Calculated properties

formula & symmetry & system & theory & remark & result & experiment \\
\hline
CuHg2GaS4 & I-4 & - & HSE06 & - & calculated band gap 1.02 eV & - \\
Bi3SbS6 & P2_1/m & - & r2SCAN+D4 & - & density 6.12 g/cm³; energy above competing phases 20 meV/atom & - \\
Tl3In2AlSe6 & I4/mcm & (110) face & r2SCAN+rVV10 & - & ionization potential 4.84 eV & - \\
Ga2AlSe3 & P-31m & compare: mixture & PBEsol & - & band gap in PBEsol 1.13 eV & - \\
Cu21Mn3Si3O12(PO4)5 & P1 & - & HSE06 & - & calculated band gap 2.00 eV & - \\
chalcopyrite-ordered InGaAs2 & - & - & HSE06 & - & calculated least direct gap 0.86 eV; calculated band gap with spin-orbit coupling 0.75 eV & Ga0.5In0.5As (alloy, F-43m): band gap = 0.81 eV \\
BiTa8Nb7O40 & Cm & - & r2SCANh & - & formation energy -2.77 eV per atom & - \\
Ac2Zr2O7 & P2_1 & - & HSE06 & - & formation energy -3.60 eV per atom & - \\
LiFeO2 (lithium iron(III) oxide) & P6_3mc & - & HSE06 & - & volume 9.5 Å³ per atom & - \\
La2O2Te (lanthanum oxytelluride) & I4/mmm & - & r²SCAN & - & density 6.47 g/cm³; energy above competing phases -219 meV/atom; cohesive energy 6.46 eV/atom & - \\
Ag3SbSe4 & I-42m & - & HSE06 & - & calculated band gap 0.51 eV & - \\
V2MoO7 & P2_13 & - & r2SCAN+U & - & volume 16.6 Å³ per atom & - \\
La4Ir11 & P-3m1 & (01-11) face & r2SCAN+rVV10 & - & surface energy 2.22 J/m² & - \\
B15PN16 & P-3m1 & - & HSE06+D3 & - & net magnetic moment 0.00 μB per atom & - \\
KMn4Ir2As2 & P4/mmm & - & r²SCAN & - & mean surface energy of the equilibrium shape 0.71 J/m²; share of the equilibrium shape on its main form of face 62 %; flatness of the equilibrium shape 3.35; elongation of the equilibrium shape 1; sphericity of the equilibrium shape 0.72; formation energy of a 5 nm particle -0.387 eV per atom & - \\
La6O8(O2) & C2/m & - & r²SCAN & - & formation energy -3.44 eV per atom & - \\
Mg14Cd7Zn14GeSe34 & Cm & (201) face & r²SCAN & may be polar & surface energy 0.52 J/m² & - \\
Na2ZnNiO4 & C2/c & - & r²SCAN & - & energy of a vacancy of O in a face 1.08 eV & - \\
Mg6GeO8 & Cmcm & (130) face & r²SCAN & - & surface energy 1.21 J/m² & - \\
VO2 & Pbca & - & r²SCAN & - & formation energy -2.61 eV per atom & VO2 (alpha, monoclinic, P21/c): formation enthalpy = -717.6 kJ/mol, or -2.479 eV/atom (298 K) \\
Ti3Ag2Al4 & I4/mmm & - & r²SCAN & - & volume 16.2 Å³ per atom & - \\
Li3Ca3Nd3Mg17Zn3 & R3m & - & r²SCAN & - & volume 24.1 Å³ per atom & - \\
Li2AuAl & F-43m & - & r²SCAN & - & volume 14.7 Å³ per atom & - \\
NiV2O6 (nickel metavanadate) & Pmma & - & HSE06 & - & calculated least direct gap 3.59 eV; density 3.65 g/cm³; energy above competing phases 29 meV/atom & - \\